Compound & Symmetry & Theory & Theoretical energy band gap [eV] & lab value \\
\hline
PtTe & P4$_{2}$/mmc & HSE06 & 0.0 & PtTe (orthorhombic): band gap 0 eV (a metal, no gap) \\
BaCaZr$_{2}$O$_{6}$ & Imm2 & r²SCAN+rVV10 & 4.3 & - \\